{"formula": "L10 NiPt", "sg": "P4/mmm", "xc": "DFT-LDA", "remark": "doubtful: it includes the strain energy of another functional's geometry", "mixing enthalpy (reference states: Ni and Pt, both in space group Fm-3m) [meV per atom]": -74.26}
{"formula": "L12 Ni3Pt", "sg": "Pm-3m", "xc": "AM05", "remark": "doubtful: it includes the strain energy of another functional's geometry", "mixing enthalpy (reference states: Ni and Pt, both in space group Fm-3m) [meV per atom]": -58.20}